| crystal | system | theory | remark | In 1s XPS binding energy shift (initial-state approximation) referenced to the mean of all In sites in the defect-free film [eV] | initial-state In 1s core-level binding energy shift relative to the same atom in the defect-free structure [eV] |
|---|---|---|---|---|---|
| amorphous In-Ga-Zn-O (In:Ga:Zn = 3:1:1) | In atom (bonded to 5 O; 2.65 Å from the defect) at an O vacancy (charge 0; the missing O was bonded to 3 In and 1 Zn; nearest metals In at 2.0 Å, In at 2.1 Å, Zn at 2.5 Å, In at 2.7 Å and Zn at 2.9 Å) | r2SCAN meta-GGA | not checked against measurements; a learned potential made the glass; it may ionize in a larger cell; with the core hole its sign may differ | 0.39 | 0.08 |
| amorphous In-Ga-Zn oxide (In:Ga:Zn = 10:1:1) | In atom (bonded to 5 O; to 6 O without the defect; 2.31 Å from the defect) at an O vacancy (charge 0; the missing O was bonded to 2 In and 1 Ga; nearest metals Ga at 1.5 Å, In at 1.6 Å, In at 2.3 Å, In at 3.2 Å and In at 3.5 Å) | r2SCAN meta-GGA | not checked against measurements; a learned potential made the glass; with the core hole its sign may differ | 0.35 | 0.29 |
| amorphous In-Zn mixed oxide with a molar In-to-Zn ratio of 1:3 | In atom (bonded to 5 O; 2.48 Å from the defect) at interstitial H (charge -1; as a hydroxyl; nearest metals In at 2.4 Å, In at 2.5 Å, Zn at 2.6 Å, Zn at 2.8 Å and In at 3.0 Å) | r2SCAN meta-GGA | not checked against measurements; a learned potential made the glass; it may ionize in a larger cell; metals trap two of the electrons, and in HSE06 such forms are almost never as stable as charge +1; without the cell's charged background, about 0.2 eV higher per unit of positive charge; with the core hole its sign may differ | 0.31 | -0.10 |
| a-InGaZnO4 cooled at a rate of 3 × 10¹² K/s | In atom (bonded to 5 O; to 6 O without the defect; 2.00 Å from the defect) at an O vacancy (charge +2; the missing O was bonded to 2 In and 1 Ga; nearest metals In at 2.0 Å, Ga at 2.1 Å, Ga at 2.5 Å, In at 2.7 Å and Ga at 3.3 Å) | r2SCAN meta-GGA | not checked against measurements; a learned potential made the glass; without the cell's charged background, about 0.2 eV higher per unit of positive charge; with the core hole its sign may differ | 0.60 | 0.26 |
| amorphous In-Zn oxide (In:Zn = 5:1) | In atom (bonded to 5 O; 3.70 Å from the defect) at an O vacancy (charge +2; the missing O was bonded to 3 In; nearest metals In at 2.3 Å, In at 2.4 Å, In at 2.4 Å, In at 3.2 Å and In at 3.5 Å) | r2SCAN meta-GGA | not checked against measurements; a learned potential made the glass; without the cell's charged background, about 0.2 eV higher per unit of positive charge; with the core hole its sign may differ | 0.39 | 0.07 |
| amorphous In-Ga mixed oxide with a molar In-to-Ga ratio of 3:1 | In atom (bonded to 6 O; 2.62 Å from the defect) at interstitial H (charge -1; as a hydroxyl; nearest metals Ga at 2.3 Å, In at 2.4 Å, Ga at 2.6 Å, In at 2.6 Å and In at 3.4 Å) | r2SCAN meta-GGA | not checked against measurements; a learned potential made the glass; it may ionize in a larger cell; metals trap two of the electrons, and in HSE06 such forms are almost never as stable as charge +1; without the cell's charged background, about 0.2 eV higher per unit of positive charge; with the core hole its sign may differ | 0.07 | 0.20 |
| amorphous In-Ga-Zn-O (In:Ga:Zn = 2:3:1) | In atom (bonded to 6 O; 3.12 Å from the defect) at an O vacancy holding two H (charge 0; as two H on metals; the missing O was bonded to 1 In and 2 Ga; nearest metals In at 1.9 Å, Ga at 2.0 Å, Ga at 2.5 Å, Ga at 3.2 Å and Ga at 3.6 Å) | r2SCAN meta-GGA | not checked against measurements; a learned potential made the glass; includes a lasting rearrangement of the glass; with the core hole its sign may differ | 0.08 | 0.34 |
| amorphous In-Ga-Zn-O (In:Ga:Zn = 3:2:1) | In atom (bonded to 5 O; 3.11 Å from the defect) at interstitial H (charge -1; as a hydroxyl; nearest metals Ga at 2.5 Å, In at 2.6 Å, Zn at 2.6 Å, Zn at 3.0 Å and In at 3.1 Å) | r2SCAN meta-GGA | not checked against measurements; a learned potential made the glass; it may ionize in a larger cell; metals trap two of the electrons, and in HSE06 such forms are almost never as stable as charge +1; includes a lasting rearrangement of the glass; without the cell's charged background, about 0.2 eV higher per unit of positive charge; with the core hole its sign may differ | -0.04 | 0.01 |